With scalar-relativistic PBE0, we obtain for a single gas-phase pair of neutral Mo and Pt atoms (lowest electronic state found, relative to the separate atoms) (remark: not checked against measurements; lacks spin-orbit coupling, which matters here) an interatomic potential at 1.8 Å of 1.791 eV, an interatomic potential at 2 Å of -1.589 eV and an interatomic potential at 2.2 Å of -2.509 eV.
Calculations on a single gas-phase pair of neutral Ca and Pb atoms (lowest electronic state found, relative to the separate atoms) with scalar-relativistic MP2 (remark: not checked against measurements; lacks spin-orbit coupling, which matters here) yield an interatomic potential at 1.6 Å of 21.07 eV, an interatomic potential at 1.8 Å of 10.47 eV, an interatomic potential at 2 Å of 5.258 eV, an interatomic potential at 2.2 Å of 2.417 eV, an interatomic potential at 2.4 Å of 0.556 eV and an interatomic potential at 2.6 Å of -0.404 eV.
Calculations on a single gas-phase pair of neutral O and Sr atoms (lowest electronic state found, relative to the separate atoms) with scalar-relativistic CCSD(T) (remark: not checked against measurements) yield an interatomic potential at 1 Å of 42.82 eV, an interatomic potential at 1.1 Å of 24.53 eV, an interatomic potential at 1.2 Å of 13.66 eV, an interatomic potential at 1.3 Å of 6.949 eV, an interatomic potential at 1.4 Å of 2.622 eV and an interatomic potential at 1.5 Å of -0.218 eV.
With scalar-relativistic LDA, we obtain for a single gas-phase pair of neutral Cl and Mn atoms (lowest electronic state found, relative to the separate atoms) (remark: not checked against measurements) an interatomic potential at 1.8 Å of -3.262 eV and an interatomic potential at 2 Å of -4.113 eV.